First-principles data

compound  space group  case  method  remark  result
Si–O bond cleavage in Si(OSiH3)(OH)2-OSiH3 (a cluster model of SiO2) by H3PO4 in aqueous solution  -  associative pathway, 3 additional explicit waters, etchant concentration 1 mol/L  ωB97M-V/C-PCM//B3LYP-D4  this method missed its lab check; in ωB97M-V/SMD it lies below a neighboring minimum, so is no barrier from that side  ΔG at 25 °C from the separated reactants to the first transition state (Si–O bond formation with hydrogen transfer) 46.2 kJ/mol; Gibbs energy ΔG of the Si–O bond-breaking transition state TS3 at 25 °C referenced to infinitely separated reactants 52.3 kJ/mol
single gas-phase pair of neutral Na and Cr atoms  -  lowest electronic state found, unrestricted calculation  scalar-relativistic ωB97M-V  unlike r2SCAN's  net number of unpaired spins at a separation of 0.5 Å 1; net number of unpaired spins at a separation of 0.6 Å 1; net number of unpaired spins at a separation of 0.7 Å 1
single gas-phase pair of neutral Ne and As atoms  -  lowest electronic state found, relative to the separated-atom limit  scalar-relativistic CCSD(T)  not checked against measurements  interaction potential at an internuclear distance of 1 Å 51.55 eV; interaction potential at an internuclear distance of 1.1 Å 32.10 eV; interaction potential at an internuclear distance of 1.2 Å 20.62 eV; interaction potential at an internuclear distance of 1.3 Å 13.72 eV; interaction potential at an internuclear distance of 1.4 Å 9.481 eV; interaction potential at an internuclear distance of 1.5 Å 6.818 eV
gas-phase reaction Ta(iPr)F4 → TaHF4 + propene  -  -  r²SCAN-D4//PBE0-D3(BJ)  not checked against measurements  reaction enthalpy ΔHr at T = 298 K 133.8 kJ/mol
RhCl on N/Rh(111) at an N precoverage of 6.0 atoms/nm²  -  supercell area of 1.01 nm²  rev-vdW-DF2  the layer has a lower arrangement that the search missed  minimum Rh(ads)-Rh(surf) bond distance 2.52 Å; shortest Cl–Rh bond length between adsorbate and surface 2.44 Å; length of the Rh–Cl bond in the adsorbed state 2.44 Å
cubic GaAs  F-43m, cubic  Sn on Ga's site at the antiphase boundary on (110), with an in-plane translation away from the ideal structure, q = +1  HSE06 on r²SCAN geometries (VASP)  not checked against measurements  segregation energy at the site closest to the fault plane (negative = bound) -0.274 eV
rutile (TiO2)  -  interstitial Ni atom (Ni_i)  DD-RSH-CAM  a lower state may be missing; less sure for a partly filled d or f shell; this method missed its lab check  transition level (4+/3+) above Ev 0.33 eV; transition level (4+/3+) below Ec 3.76 eV; triple donor level (3+/2+) above Ev 1.06 eV; triple donor level (3+/2+) below Ec 3.03 eV; transition level (2+/0) above Ev 3.65 eV; transition level (2+/0) below Ec 0.44 eV
the reaction Rh(PF3)3* → Rh(PF3)2* + PF3* on Al/Rh-terminated RhAl(110)  -  -  r²SCAN+rVV10//rev-vdW-DF2  this method puts whole depositions too far uphill  surface reaction energy ΔE, each adsorbate in its own cell -0.80 eV
4H-SiC  -  interstitial H atom next to an O-on-C substitution (H_i–O_C), 4H polytype, charge -1, C1 symmetry, atom: the defect's H, with 2 Si as neighbours  DFT (r2SCAN)  -  on-site force constant along the stiffest axis (all other atoms fixed) 13.0 eV/Å²; on-site force constant along the intermediate principal axis (all other atoms fixed) 6.59 eV/Å²; on-site force constant along the softest direction (all other atoms fixed) 5.15 eV/Å²; harmonic zero-point energy difference (H minus D) 79 meV
N on O's site in amorphous In-Ga oxide (In:Ga = 2:1)  -  at an O site originally bonded to Ga at 1.87 Å, Ga at 1.89 Å, In at 2.41 Å, In at 2.47 Å  DD-PBE0  a learned potential made the glass; not checked against measurements, and a related check on crystals missed; one site in one model  transition level (+/-) below Ec 1.64 eV; transition level (+/-) above Ev 1.53 eV
formation of SnF2(g) from 1/2 Sn2F4(s)  -  molecules joined by long bonds, space group C2/c, 4 formula units per primitive cell  r²SCAN-D4//rev-vdW-DF2  the same calculation in rev-vdW-DF2 missed its lab check on differences between like compounds  sublimation energy excluding zero-point and thermal contributions 176.3 kJ/mol; solid-to-gas enthalpy change at 298 K 172.4 kJ/mol
bare Mo(110) slab  -  H2 adsorbed on a full inhibitor layer of benzenethiol (bound by PhSH → C6H5* + S* + ½ H2; 2.0 per nm²), surface cell area 1.54 nm²  transition-state theory on optB88-vdW//r²SCAN+rVV10  r2SCAN+rVV10 missed its lab check on layers' densities and losses  Arrhenius Ea for molecular desorption at 250 °C 0.00 eV; log10 k_des (k_des in s⁻¹) for desorption of the intact molecule at 150 °C 12.7; log10 k_des (k_des in s⁻¹) for desorption of the intact molecule at 250 °C 12.7; log10 k_des (k_des in s⁻¹) for desorption of the intact molecule at 350 °C 12.7; log10 k_des (k_des in s⁻¹) for desorption of the intact molecule at 450 °C 12.7
clean (100) facet of the cubic polymorph of TaN (distorted structure)  -  O atom (in OH; bonded to H, and to Ta of the surface) of reacted acetylacetone (enol) (split into C5H7O (on Ta) and OH (on Ta)), surface coverage 0.65 nm⁻²  r²SCAN on r²SCAN+rVV10 geometries  the thin slab distorts; the surface is metastable, as it has a lower form; other products may be lower  Q_Bader of O (ground state) -1.21 e; net Bader charge of the core-ionized oxygen atom, core-hole charge included -0.86 e; core-hole-induced increase in the adsorbate's Bader electron count (overestimates CT) 0.59
single gas-phase pair of neutral Au and Bi atoms  -  lowest state found, φ defined by V(r) = (Z_1Z_2e²/4πε_0r)φ(r)  scalar-relativistic r²SCAN  not checked against measurements  screening function at r = 0.45 Å 0.0402; screening function at r = 0.5 Å 0.0312; screening function at r = 0.6 Å 0.0199; screening function at r = 0.7 Å 0.0133; screening function at r = 0.8 Å 0.00902; screening function at r = 0.9 Å 0.00622
first transition state in the aqueous cleavage of the Si-Si bond of SiH2(OH)-SiH2BH3⁻ (a cluster model of boron-doped silicon) by OH⁻  -  3 further explicit waters, etchant at 1 mol/L, associative path; at this point: Si-O forms and H transfer  B3LYP-D4/C-PCM  continuum solvation is poor at so high a charge  Si–Si distance to the leaving group 2.352 Å; imaginary frequency magnitude 852 1/cm; length of the forming Si–O bond 2.766 Å; ∠(incoming group···central atom–leaving group) 84 deg
hydrogenated silicon nitride glass (SiN:H, H atomic fraction 20%) represented by Si44N62H26  -  reaction Si-H + HBr → Si-Br + H2 of one molecule with one Si-H bond, at one 1.48 Å bond picked for a low product, with the attacked Si bonded to 1 H and 3 N, and the leaving H to 1 Si, in the product  r²SCAN+rVV10  the glass is a bond-switching model  internuclear distance r between the attacked silicon and the bromine of the attacking molecule 2.25 Å